DFT results

GdLaCs₂S₄ [P3̄m1]
functional: r2SCAN+rVV10
electric field gradient Vzz at Cs: -15.8 ×10²¹ V/m²
η of the EFG at Cs: 0.00
abs(CQ) for Cs: 1.31 MHz
highest-frequency Cs NQR line: 0.280 MHz
electric field gradient Vzz at La: 4.06 ×10²¹ V/m²
η of the EFG at La: 0.00

ferric arsenate [Pmn2₁]
functional: r2SCAN+U
energy above the hull (EAH): 51 meV/atom
density: 4.85 g/cm3
measured: FeAsO4 (monoclinic, P21/c): density 4.32 g/cm³ (single crystal, specific gravity)

Pd₆La₂B [R3̄m]
functional: r2SCAN
formation enthalpy: -0.76 eV/atom

ScTi3Sn2C2 [P3m1]
functional: r2SCAN
ħω_p (intraband, unscreened): 3.94 eV
lowest principal unscreened plasma frequency: 2.42 eV
lowest plasmon energy: 15.60 eV
solar absorptance αs (opaque): 47 %
daylight transmittance of a 10 nm film: 26 %
spectral extent of optical hyperbolicity: 0.00 eV

PtPdAgF₆ [P4₂nm]
functional: r2SCAN
valence band edge splitting ΔEv between spin channels: 0.98 eV
opposite-spin conduction band edge above the CBM: 0.50 eV

Al₂Au₂Cu [Pmmn]
functional: r2SCAN
intensity reflection coefficient at 450 nm: 42 %
intensity reflection coefficient at 550 nm: 61 %
intensity reflection coefficient at 633 nm: 77 %
intensity reflection coefficient at 650 nm: 80 %

Np₃SmK₄O₁₂ [P1̄]
functional: r2SCAN+U
total magnetic moment without the 4f contribution: 2 μB per formula unit
μ₀M (excl. 4f moments): 0.073 T

Mn2FeAl [Pmm2]
functional: r2SCAN
manganese 3d occupation number per atom: 5.7
EF-referenced center of mass of the occupied Mn 3d partial DOS: -2.91 eV
iron 3d occupation number per atom: 6.9
EF-referenced center of mass of the occupied Fe 3d partial DOS: -2.33 eV
aluminum 3p occupation number per atom: 2.7
EF-referenced center of mass of the occupied Al 3p partial DOS: -3.69 eV

Mn₃MoV₄ [P4/mmm]
functional: r2SCAN
Drude plasma energy ħΩ_p: 3.32 eV
√⟨v_F²⟩: 3.79 ×10⁵ m/s
interconnect figure of merit ρλ: 18.8 ×10⁻¹⁶ Ω m²
ħω_p,min: 0.60 eV
ħω_p (max): 4.04 eV
electrical resistivity times electron mean free path (ρ·λ) for transport along the best axis: 12.8 ×10⁻¹⁶ Ω m²

BiTlLi₂Cl₆ [R3̄]
functional: r2SCAN+rVV10
calculated bandgap energy: 3.65 eV

C₉H₈Cl₃NO₂ [P1̄]
functional: r2SCAN+rVV10
nitrogen 2p occupation number per atom: 3.7
barycentre of the filled part of the N 2p band referenced to the valence band edge Ev: -5.74 eV
chlorine 3p occupation number per atom: 5.0
barycentre of the filled part of the Cl 3p band referenced to the valence band edge Ev: -3.83 eV

magnesium sulfite [P2₁/c]
functional: HSE06
calculated bandgap energy: 6.44 eV

SnPd₇Se₂ [I4/mmm]
functional: r2SCAN
volume: 17.0 Å3/atom

Zn₂NiMg₈ [C2/m]
functional: r2SCAN
intensity reflection coefficient at 450 nm: 79 %
intensity reflection coefficient at 550 nm: 79 %
intensity reflection coefficient at 633 nm: 78 %
intensity reflection coefficient at 650 nm: 78 %

NpTl₂K₃S₆ [C2/m]
functional: r2SCAN+rVV10
Drude plasma energy ħΩ_p: 1.81 eV
√⟨v_F²⟩: 2.78 ×10⁵ m/s
interconnect figure of merit ρλ: 44.0 ×10⁻¹⁶ Ω m²
ħω_p,min: 0.24 eV
ħω_p (max): 2.28 eV
electrical resistivity times electron mean free path (ρ·λ) for transport along the best axis: 28.1 ×10⁻¹⁶ Ω m²

Sn₉Ag₂Ba₃ [Immm]
functional: r2SCAN
intensity reflection coefficient at 450 nm: 58 %
intensity reflection coefficient at 550 nm: 60 %
intensity reflection coefficient at 633 nm: 60 %
intensity reflection coefficient at 650 nm: 60 %

Ca4Au3Bi [I4/mmm]
functional: r2SCAN
maximum ρλ over the transport axes: 19.5 ×10⁻¹⁶ Ω m²

Pt₃Pd₆Ca₂Sr [R3̄m]
functional: r2SCAN
ħω_p (intraband, unscreened): 3.04 eV
lowest principal unscreened plasma frequency: 2.79 eV
lowest plasmon energy: 8.76 eV
localised surface plasmon Q factor (−ε1/ε2) for 633 nm light: 0.37
solar absorptance αs (opaque): 38 %
daylight transmittance of a 10 nm film: 25 %

AlPt₃La₂Si₄ [P4̄m2]
functional: r2SCAN
intensity reflection coefficient at 450 nm: 46 %
intensity reflection coefficient at 550 nm: 45 %
intensity reflection coefficient at 633 nm: 45 %
intensity reflection coefficient at 650 nm: 46 %

LiSnF3 [R3m], 119Sn Mössbauer spectrum
functional: r2SCAN
Sn isomer shift δ (vs. CaSnO₃ or SnO₂): 3.63 mm/s
QS(Sn): 2.12 mm/s
electric field gradient Vzz at Sn: -25.6 ×10²¹ V/m²
η of the EFG at Sn: 0.00

Rh₄YGe₂ [Pnma]
functional: r2SCAN
volume: 15.5 Å3/atom

SnPd₆Ti [P4/mmm], 119Sn Mössbauer spectrum
functional: r2SCAN
Sn isomer shift δ (vs. CaSnO₃ or SnO₂): 1.70 mm/s
QS(Sn): -0.10 mm/s
electric field gradient Vzz at Sn: 1.26 ×10²¹ V/m²
η of the EFG at Sn: 0.00

Y2Pd3AuGe4 [P-4m2]
functional: r2SCAN
partial DOS of Y 4d states at EF per eV and Y atom: 0.52
partial DOS of Pd 4d states at EF per eV and Pd atom: 0.22
partial DOS of Au 5d states at EF per eV and Au atom: 0.13
partial DOS of Ge 4s states at EF per eV and Ge atom: 0.060
partial DOS of Ge 4p states at EF per eV and Ge atom: 0.34

Sr4MgRh [C2/c]
functional: r2SCAN
shortest Sr–Rh bond length: 3.02 Å
shortest Sr–Mg bond length: 3.62 Å

MoCa₆O₈ [I4/mmm]
functional: r2SCAN+U
⟨μ_spin(Mo)⟩ including induced moments: 2 μB

Li₃AlB₂O₆ [P1̄]
functional: r2SCAN
elastic tensor component C44: 49.3 GPa
elastic tensor component C55: 59.3 GPa
elastic tensor component C66: 50.3 GPa
elastic tensor component C14: -7.4 GPa
elastic tensor component C15: -4.5 GPa
elastic tensor component C16: -7.6 GPa

ScCeK₂Se₄ [P2/m]
functional: r2SCAN+rVV10 shifted to the HSE06 gap
static index of refraction (electronic only): 2.15
clamped-ion dielectric permittivity ε(∞): 4.63
refractive index at 589 nm: 2.24
long-wavelength birefringence: 0.132
refractive-index anisotropy at 589 nm: 0.166
optical absorption edge at 1 μm⁻¹ (direct transitions only): 2.68 eV

Ti₂KH₂F₁₁ [P1̄]
functional: r2SCAN
volume: 13.7 Å3/atom

Cs2CaZn2S4 [C2/m]
functional: r2SCAN+rVV10 shifted to the HSE06 gap
optical absorption edge at 1 μm⁻¹ (direct transitions only): 3.84 eV
calculated onset energy in excess of the band gap Eg: 0.13 eV
optical absorption edge at 10 μm⁻¹ (direct transitions only): 4.73 eV
absorption coefficient at 589 nm from direct transitions: 0.00 per μm
ideal solar cell efficiency for a 0.5 μm thick absorber with direct absorption only: 0.3 %

Sr2GaAlS5 [Cmc21]
functional: r2SCAN
shear modulus μ: 28.2 GPa
Young's modulus (Y): 71.8 GPa
Poisson's ratio ν: 0.27
density: 3.59 g/cm3
bulk modulus −V(∂P/∂V): 51.3 GPa
A^U: 0.99

La₄SiSe₂S [P2/m]
functional: HSE06
calculated bandgap energy: 0.00 eV

Mg₅Ca₇Ba [Imm2]
functional: r2SCAN
bulk elastic modulus: 22 GPa